First-principles data

a-InGaZnO₄ model prepared by cooling at 3 K/ps, O atom (bonded to 2 In and 2 Ga; 2.78 Å from the defect) at an O vacancy holding one H (charge -1; as H on metal; the missing O was bonded to 3 Ga; nearest metals Ga at 1.9 Å, Ga at 2.4 Å, Ga at 2.5 Å, Ga at 2.7 Å and Zn at 3.4 Å); LAK on r²SCAN geometries (remark: such values missed their lab check; a learned potential made the glass; it may ionize in a larger cell; metals trap two of the electrons, and in HSE06 such forms are almost never as stable as charge +1); ¹⁷O QCC (C_Q): 3.34 MHz